Nb2InC MAX phase by DFT-r2SCAN → root-mean-square Fermi velocity 4.99 10⁵ m/s, plasma frequency along a 4.66 eV, plasma frequency along b 4.66 eV, plasma frequency along c 3.04 eV
SrMg2Pd (Cmcm) by DFT-r2SCAN → root-mean-square Fermi velocity 5.61 10⁵ m/s, plasma frequency along a 4.26 eV, plasma frequency along b 3.17 eV, plasma frequency along c 5.50 eV
Sc5SbTe4 (I4/m) by DFT-r2SCAN → root-mean-square Fermi velocity 5.00 10⁵ m/s, plasma frequency along a 4.11 eV, plasma frequency along b 4.11 eV, plasma frequency along c 4.53 eV
ScCuSi (P-62m) by DFT-r2SCAN → root-mean-square Fermi velocity 4.06 10⁵ m/s, plasma frequency along a 1.78 eV, plasma frequency along b 1.78 eV, plasma frequency along c 2.74 eV
Sc2NiGe (P2_1/m) by DFT-r2SCAN → root-mean-square Fermi velocity 3.89 10⁵ m/s, plasma frequency along a 1.22 eV, plasma frequency along b 1.38 eV, plasma frequency along c 2.77 eV
HfMoTc2 (Fm-3m) by DFT-r2SCAN → root-mean-square Fermi velocity 5.22 10⁵ m/s, plasma frequency along a 3.92 eV, plasma frequency along b 3.92 eV, plasma frequency along c 3.92 eV
HfTi2Sn (Cmcm) by DFT-r2SCAN → root-mean-square Fermi velocity 2.19 10⁵ m/s, plasma frequency along a 1.81 eV, plasma frequency along b 1.63 eV, plasma frequency along c 1.14 eV
PtGe2 (Pnnm) by DFT-r2SCAN → root-mean-square Fermi velocity 6.06 10⁵ m/s, plasma frequency along a 3.91 eV, plasma frequency along b 5.00 eV, plasma frequency along c 3.90 eV
Sc2Mo (C2/m) by DFT-r2SCAN → root-mean-square Fermi velocity 2.43 10⁵ m/s, plasma frequency along a 2.39 eV, plasma frequency along b 2.56 eV, plasma frequency along c 2.23 eV
Hf4PdAg (P4/mmm) by DFT-r2SCAN → root-mean-square Fermi velocity 4.18 10⁵ m/s, plasma frequency along a 4.10 eV, plasma frequency along b 4.10 eV, plasma frequency along c 2.80 eV
CaFe2O4-type NaTi2O4 by DFT-r2SCAN → root-mean-square Fermi velocity 1.90 10⁵ m/s, plasma frequency along a 0.64 eV, plasma frequency along b 2.62 eV, plasma frequency along c 0.72 eV
CrB-type TaB by DFT-r2SCAN → root-mean-square Fermi velocity 7.52 10⁵ m/s, plasma frequency along a 4.40 eV, plasma frequency along b 5.41 eV, plasma frequency along c 5.48 eV
Bi2Ta3S6 (P6_3/mcm) by DFT-r2SCAN → root-mean-square Fermi velocity 4.28 10⁵ m/s, plasma frequency along a 2.54 eV, plasma frequency along b 2.54 eV, plasma frequency along c 2.35 eV
tetragonal Pt3Al (P4/mbm) by DFT-r2SCAN → root-mean-square Fermi velocity 3.99 10⁵ m/s, plasma frequency along a 4.08 eV, plasma frequency along b 4.08 eV, plasma frequency along c 3.36 eV
TiV3C4 (I4/mmm) by DFT-r2SCAN → root-mean-square Fermi velocity 4.22 10⁵ m/s, plasma frequency along a 5.46 eV, plasma frequency along b 5.46 eV, plasma frequency along c 4.24 eV
D023 HfAl3 (I4/mmm) by DFT-r2SCAN → root-mean-square Fermi velocity 7.30 10⁵ m/s
K2SnBi (Pbcm) by DFT-r2SCAN → root-mean-square Fermi velocity 5.68 10⁵ m/s, plasma frequency along a 0.56 eV, plasma frequency along b 0.61 eV, plasma frequency along c 3.61 eV
NaSr2Au4 (P-1) by DFT-r2SCAN → root-mean-square Fermi velocity 5.79 10⁵ m/s, plasma frequency along a 2.76 eV, plasma frequency along b 2.81 eV, plasma frequency along c 2.87 eV
AcPt3 (P6_3/mmc) by DFT-r2SCAN → root-mean-square Fermi velocity 3.31 10⁵ m/s, plasma frequency along a 2.87 eV, plasma frequency along b 2.87 eV, plasma frequency along c 2.87 eV
HfZr3C4 (Pm-3m) by DFT-r2SCAN → root-mean-square Fermi velocity 5.90 10⁵ m/s, plasma frequency along a 2.91 eV, plasma frequency along b 2.91 eV, plasma frequency along c 2.91 eV
Ta2GaC MAX phase (P63/mmc) by DFT-r2SCAN → root-mean-square Fermi velocity 5.92 10⁵ m/s, plasma frequency along a 5.76 eV, plasma frequency along b 5.76 eV, plasma frequency along c 2.81 eV
RuPt3 (P4/mmm) by DFT-r2SCAN → root-mean-square Fermi velocity 4.87 10⁵ m/s, plasma frequency along a 7.42 eV, plasma frequency along b 7.42 eV, plasma frequency along c 5.89 eV
Ti3TaC4 (Cmmm) by DFT-r2SCAN → root-mean-square Fermi velocity 7.10 10⁵ m/s, plasma frequency along a 5.30 eV, plasma frequency along b 5.30 eV, plasma frequency along c 5.28 eV
NiIrB (Fdd2) by DFT-r2SCAN → root-mean-square Fermi velocity 2.53 10⁵ m/s, plasma frequency along a 2.93 eV, plasma frequency along b 2.56 eV, plasma frequency along c 3.03 eV